First-principles data

orthorhombic CaGa (Cmcm, orthorhombic), structure optimized with r2SCAN, axes chosen so that b > c > a by r2SCAN + spin-orbit coupling (remark: the lattice has imaginary phonons at 295 K in one or more functionals) => ballistic conductance per unit area across the (111) plane 0.478 ×10¹⁵ S/m²
gas-phase reaction Nb(SiH3)Cl4 → NbCl4 + SiH3 by a collision-limit estimate on PBE0-D3(BJ) (remark: not checked against measurements) => log10 of the upper limit to the high-pressure-limit rate constant (s⁻¹) at 200 °C 3.1, log10 of the upper limit to the high-pressure-limit rate constant (s⁻¹) at 300 °C 5.7, log10 of the upper limit to the high-pressure-limit rate constant (s⁻¹) at 400 °C 7.5
otherwise hydrogen-covered (000-1) face of 4H-SiC, reaction H(g) + CH3* → CH4(g) (abstraction by a radical) at a surface C atom, H* on a neighboring C, 0.98 nm² periodic cell by transition-state theory on r2SCAN+rVV10 (remark: this method missed its lab check on barriers) => log10 of the reaction rate per free site (s⁻¹) from the gas phase at 1 Torr and 1100 °C 2.0, log10 of the reaction rate per free site (s⁻¹) from the gas phase at 1 Torr and 1350 °C 2.5, log10 of the reaction rate per free site (s⁻¹) from the gas phase at 1 Torr and 1600 °C 3.0
gas-phase addition of SiH2Cl2 to WOF4 to form W(SiH2ClO)ClF4 by PBE0-D3(BJ)//ωB97X-D3(BJ) (remark: not checked against measurements) => enthalpy of activation at 298 K (singlet pathway, from separated reactants) 71.0 kJ mol⁻¹
cubic diindium trioxide, Mo dopant on an In site, 1 × 10²⁰ cm⁻³ defects in the +3 charge state on C2 indium sites, excluding phonon scattering by free carriers by r2SCAN + T-matrix and Boltzmann transport (remark: this method missed its lab check on dopants that give free carriers) => lattice thermal conductivity at 300 K with defect scattering from the mass difference only 13.4 W m-1 K-1
gas-phase dissociative electron attachment e⁻ + GeMe3(OiPr) → GeMe3⁻ + OiPr by B2GP-PLYP-D3(BJ)//ωB97X-D3(BJ) (remark: not checked against measurements) => thermodynamic threshold energy at 0 K 2.99 eV
single Cu adatom on the Ru_0.75W_0.25 top layer of Ru(0001) by RPBE (remark: the same calculation in r2SCAN+rVV10 missed its lab check on metal adatoms; the added element's arrangement is assumed) => adatom adsorption energy, E_ads = E(slab+atom) − E(slab) − E(atom) -2.913 eV
tetragonal (P42/nmc) phase of HfO2 doped with Sm on 12.5% of cation sites, with 3.12% of the O sites vacant for charge compensation, fully relaxed, single Hf28Sm4O62 SQS by LDA (remark: the same calculation in r2SCAN+rVV10 missed its lab check; the tetragonal cell is distorted, and is tetragonal only on average; nearer to cubic than to tetragonal) => energy difference from the polar Pca2_1 phase, E − E(Pca2_1) -27.9 meV per formula unit
aqueous cleavage of the Ge-Ge bond of Ge(GeH3)(OH)2-GeH3 (a cluster model of germanium) by HF with HCl, 3 additional explicit water molecules, 1 M preassociated etchant, associative pathway by r2SCAN-D4/SMD//B3LYP-D4 (remark: this method missed its lab check; ωB97M-V's barriers for Ge and SiGe are far above those from measured etch rates) => ΔG‡(25 °C, largest rise from reactants or any earlier minimum) 134.2 kJ mol⁻¹, log10 k (Eyring, per bond, k in s⁻¹, 25 °C, 1 M preassociated etchant) -10.7
free-standing brookite TiO2(001) slab with 6 cation layers, indexing cell 9.2 Å × 5.4 Å × 5.1 Å, H2O uptake of 5 per 50 Å² per side by r2SCAN+rVV10 (remark: not checked against measurements; some molecules are loosely bound and turn easily; sensitive to the arrangement of H) => effective coordination number in cation layer 1, counted from the surface with the higher vacuum level 5.3, effective coordination number in cation layer 2, counted from the surface with the higher vacuum level 5.8, effective coordination number in cation layer 3, counted from the surface with the higher vacuum level 5.8, effective coordination number in cation layer 4, counted from the surface with the higher vacuum level 5.8, effective coordination number in cation layer 5, counted from the surface with the higher vacuum level 5.8, effective coordination number in cation layer 6, counted from the surface with the higher vacuum level 5.4
gas-phase reaction PtF5 → PtF4 + F by RPBE//PBE0-D3(BJ) (remark: not checked against measurements; spin-orbit coupling is treated only roughly) => ΔH_298K of reaction 141.3 kJ mol⁻¹
fluorinated (010)-oriented beta-phase Ga2O3, fluorine areal density 11.6×10¹⁴ cm⁻², reaction Ga(CH3COO)2* + F* → Ga vacancy + GaF(CH3COO)2(g) at a top Ga atom (originally bonded to 3 F and 2 O), periodic surface cell, 1.37 nm² in area by r2SCAN+rVV10 (remark: not checked against measurements; a state may be metastable; the surface is metastable, as it has a lower form) => E_des of the etch product 6.07 eV
amorphous mixed oxide of indium, gallium and zinc in the atomic proportions 3:1:2, O atom (bonded to 2 In and 1 Zn; 3.07 Å from the defect) at an O vacancy (charge 0; the missing O was bonded to 1 In and 3 Zn; nearest metals In at 1.7 Å, Zn at 2.0 Å, Zn at 2.3 Å, Zn at 2.5 Å and Zn at 3.4 Å) by r²SCAN (remark: such values missed their lab check; a learned potential made the glass; it may ionize in a larger cell) => C_Q(¹⁷O) 5.20 MHz, quadrupolar asymmetry 0.49
gaseous Ta(NtBu)(OH)3, name: (tert-butylimido)trihydroxotantalum by binary-encounter-Bethe (BEB) theory on Hartree-Fock orbitals with an ωB97M-V threshold (remark: not checked against measurements; Hartree-Fock's electronic state may differ from DFT's) => total electron ionization cross section at 70 eV 21.5 Å², total electron ionization cross section at 100 eV 21.4 Å², total electron ionization cross section at 200 eV 17.6 Å², total electron ionization cross section at 500 eV 10.6 Å², total electron ionization cross section at 1000 eV 6.50 Å²
PhEt adsorbed on bare Cu(111), adsorbed without dissociation, 0.67/nm² by r2SCAN+rVV10 => shortest C-Cu bond length between adsorbate and surface 2.54 angstrom, largest Δd(C-H) on adsorption 0.014 angstrom, largest change in carbon-carbon bond length on adsorption -0.013 angstrom
CH3C* adlayer on TiSi(210) (Si termination, b < c < a), slab area 0.97 × 10⁻¹⁴ cm² per cell by r2SCAN+rVV10//rev-vdW-DF2 (remark: not checked against measurements; a forced packing, past saturation) => average formation energy per adsorbate at a coverage of 11.3 nm⁻², relative to gas-phase CH4 and H2 3.02 eV